Computed values

CdCl2-type nickel chloride (R-3m, rhombohedral), 2D form, 4-layer stack; DFT (LDA); energy of cleavage 0.15 J/m²
Bi3SbSeTe5 (Pm, monoclinic), 2D form, 2-layer stack; PBE+D3(BJ); energy of cleavage 0.44 J/m²
GeTiO3 (R-3, rhombohedral), 2D form, 2-layer stack; rev-vdW-DF2; energy of cleavage 0.19 J/m²
SnPtS4 (C2/m), sheet, 1 layer; vdW-DF; energy of cleavage 0.28 J/m²
MnReS4 (P-1, triclinic), 2D form, 2-layer stack; MACE-MPA-0+D3(BJ) (machine-learned potential); energy of cleavage 0.55 J/m²
WSTe (R3m, rhombohedral), 2D form, 1-layer slab; PBE+D3(BJ); energy of cleavage 0.70 J/m²
SnCuO2 (Cm, monoclinic), 2D form, 2-layer stack; r²SCAN+rVV10; energy of cleavage 0.49 J/m²
SnPb3O4 (I4mm, tetragonal), 2D form, 1-layer slab; r²SCAN+rVV10; energy of cleavage 0.43 J/m²
TaSnSe4 (P2/m, monoclinic), 2D form, 1-layer slab; PBE+D3(BJ); energy of cleavage 0.44 J/m²
rucklidgeite (PbBi2Te4), 2D form, 1-layer slab; rVV10; energy of cleavage 0.44 J/m²
GeBiSbTe4 (R3m, rhombohedral), 2D form, 2-layer stack; rVV10; energy of cleavage 0.53 J/m²
tetragonal FeTe (P4/nmm), sheet, 3 layers; PBE+D3(BJ); energy of cleavage 0.63 J/m²